First-principles data

Sc2GaSn3 in I41/amd by DFT (r2SCAN) => average Bader volume per Sc atom 12.5 Å^3, average Bader volume per Ga atom 21.4 Å^3, average Bader volume per Sn atom 28.7 Å^3
UGeTe4 in Cmc21 by r2SCAN+rVV10 => average Bader volume per U atom 21.7 Å^3, average Bader volume per Ge atom 21.7 Å^3, average Bader volume per Te atom 37.7 Å^3
TiSe in P21/m by r2SCAN+rVV10 => average Bader volume per Ti atom 11.6 Å^3, average Bader volume per Se atom 25.3 Å^3
C7H5Cl2NO in Cc by r2SCAN+rVV10 => average Bader volume per C atom 9.2 Å^3, average Bader volume per H atom 5.6 Å^3, average Bader volume per O atom 17.8 Å^3, average Bader volume per N atom 13.9 Å^3, average Bader volume per Cl atom 30.7 Å^3
K3Ac3PaS8 in R-3m by r2SCAN+rVV10 => average Bader volume per K atom 22.0 Å^3, average Bader volume per Ac atom 25.5 Å^3, average Bader volume per Pa atom 20.6 Å^3, average Bader volume per S atom 37.3 Å^3
Au6Zn3Ga in P21/m by DFT (r2SCAN) => average Bader volume per Au atom 19.8 Å^3, average Bader volume per Zn atom 11.6 Å^3, average Bader volume per Ga atom 13.0 Å^3
AuZn3Ga in P21 by DFT (r2SCAN) => average Bader volume per Au atom 22.3 Å^3, average Bader volume per Zn atom 13.9 Å^3, average Bader volume per Ga atom 16.2 Å^3
LiCl2F8 in C2/c by r2SCAN+rVV10 => average Bader volume per Li atom 3.2 Å^3, average Bader volume per Cl atom 12.5 Å^3, average Bader volume per F atom 14.3 Å^3
PdPtZn in Cm by DFT (r2SCAN) => average Bader volume per Pd atom 15.2 Å^3, average Bader volume per Pt atom 17.6 Å^3, average Bader volume per Zn atom 10.4 Å^3
Ca2CoSi2 in C2/m by DFT (r2SCAN) => average Bader volume per Ca atom 14.2 Å^3, average Bader volume per Co atom 17.6 Å^3, average Bader volume per Si atom 26.7 Å^3
Y6AuTe3S2 in C2/m by r2SCAN+rVV10 => average Bader volume per Y atom 16.2 Å^3, average Bader volume per Au atom 37.8 Å^3, average Bader volume per Te atom 39.1 Å^3, average Bader volume per S atom 28.8 Å^3
C-type VP3O9 by r2SCAN+U => average Bader volume per V atom 7.9 Å^3, average Bader volume per P atom 2.8 Å^3, average Bader volume per O atom 15.8 Å^3
YRuRh in Imma by DFT (r2SCAN) => average Bader volume per Y atom 14.4 Å^3, average Bader volume per Ru atom 19.0 Å^3, average Bader volume per Rh atom 19.5 Å^3
Sr2RhIrIn4 in Amm2 by DFT (r2SCAN) => average Bader volume per Sr atom 19.5 Å^3, average Bader volume per Rh atom 24.8 Å^3, average Bader volume per Ir atom 27.8 Å^3, average Bader volume per In atom 25.5 Å^3
Mo2Co in I4/mcm by DFT (r2SCAN) => average Bader volume per Mo atom 14.9 Å^3, average Bader volume per Co atom 11.9 Å^3
Sc3Se2 in R-3m by DFT (r2SCAN) => average Bader volume per Sc atom 17.4 Å^3, average Bader volume per Se atom 28.5 Å^3
Y2PdZn in P4/mmm by DFT (r2SCAN) => average Bader volume per Y atom 16.5 Å^3, average Bader volume per Pd atom 28.5 Å^3, average Bader volume per Zn atom 26.4 Å^3
SrNb2V2O11 in Cm by DFT (r2SCAN) => average Bader volume per Sr atom 17.3 Å^3, average Bader volume per Nb atom 9.0 Å^3, average Bader volume per V atom 7.7 Å^3, average Bader volume per O atom 16.5 Å^3
Y4InAlO in Cmcm by DFT (r2SCAN) => average Bader volume per Y atom 18.2 Å^3, average Bader volume per In atom 44.5 Å^3, average Bader volume per Al atom 42.0 Å^3, average Bader volume per O atom 13.4 Å^3
Ca3GaSi3 in Imm2 by DFT (r2SCAN) => average Bader volume per Ca atom 14.9 Å^3, average Bader volume per Ga atom 23.7 Å^3, average Bader volume per Si atom 30.5 Å^3
Ta14NbW in Cmmm by DFT (r2SCAN) => average Bader volume per Ta atom 17.8 Å^3, average Bader volume per Nb atom 16.5 Å^3, average Bader volume per W atom 20.8 Å^3
RbMgMoCl6 in P312 by r2SCAN+U+rVV10 => average Bader volume per Rb atom 28.3 Å^3, average Bader volume per Mg atom 5.5 Å^3, average Bader volume per Mo atom 14.1 Å^3, average Bader volume per Cl atom 31.6 Å^3
CdH2SCl2 in Cmc21 by r2SCAN+rVV10 => average Bader volume per Cd atom 17.6 Å^3, average Bader volume per H atom 5.2 Å^3, average Bader volume per S atom 25.4 Å^3, average Bader volume per Cl atom 30.1 Å^3
ZrTeS in P63mc by r2SCAN+rVV10 => average Bader volume per Zr atom 13.7 Å^3, average Bader volume per Te atom 38.2 Å^3, average Bader volume per S atom 29.8 Å^3